First-principles data

- InGaZnO4 in the amorphous phase, O atom (bonded to 1 In, 1 Ga and 2 Zn; 2.74 Å from the defect) at interstitial H (charge -1; as H on metal; nearest metals Zn at 1.7 Å, Zn at 1.8 Å, In at 2.2 Å, Zn at 2.5 Å and In at 3.2 Å): HSE06 on r2SCAN geometries (remark: such values missed their lab check; a learned potential made the glass; usually not the lowest form at this charge) electric quadrupole coupling constant C_Q of the O-17 nucleus -2.23 MHz